Computed values

PtSb<sub>2</sub> (space group P31m, no. 157), lattice parameters set to PtBi<sub>2</sub> values by PBEsol -> density of electronic states g(E) within roughly 0.4 eV on either side of the Fermi level 0.434 states/eV per atom